Calculated properties

crystal & space group & case & method & remark & result & measured \\
\hline
Li3AlN2 & Ia-3 & - & hybrid DFT (HSE06) & - & calculated smallest direct gap 4.15 eV & band gap 4.4 eV (cubic) \\
hexagonal Ni5Ge2Bi & #194 & - & r²SCAN+rVV10 & - & ΔHf -0.16 eV/atom & - \\
Co2PtGe4As2 & P21/c & (210) surface & DFT (r2SCAN) & - & surface energy σ 1.21 J/m^2 & - \\
orthorhombic Zn5O4F2 (010) surface & #31 & - & DFT (r2SCAN) & - & ionization potential 7.29 eV & - \\
hexagonal GaAlTe2 & #186 & - & optB86b-vdW & - & net spin moment 0.00 μB/atom & - \\
orthorhombic CrMn7Si2B3 (001) surface & #59 & - & DFT (r2SCAN) & on the Mn side of (001), next to Cr and Mn & r2SCAN E_act for N2_ads dissociation 0.63 eV; EFS(N2 dissociation, adjacent fragments, r²SCAN) -1.94 eV & - \\
trigonal Sc2GaSiSe4 & #164 & - & hybrid DFT (HSE06) & - & volume per atom 25.8 Å3/atom & - \\
monoclinic Y7Cu16TaO32 & #5 & - & r²SCAN+U & - & calculated hydrostatic band-gap deformation potential (∂Eg/∂ ln V) 0.29 eV; pressure derivative of the band gap -1.6 meV per GPa; relative increase in magnetic moments upon 1% volume expansion 0.07 % & - \\
orthorhombic ScV2O4 & #65 & - & DFT (r2SCAN) & - & ΔHf -2.79 eV/atom & - \\
orthorhombic MgSnAs2 & #33 & - & r²SCAN+rVV10 & - & net spin moment 0.00 μB/atom & - \\
Hf3N4 & P-1 & - & DFT (PBEsol) & - & shear modulus 128 GPa; Young's modulus E 314 GPa & - \\
triclinic Ba4Ni3Cr(P2O7)4 & #1 & - & r²SCAN+U & - & density 4.09 g/cm3; energy relative to the most stable decomposition products 81 meV/atom & - \\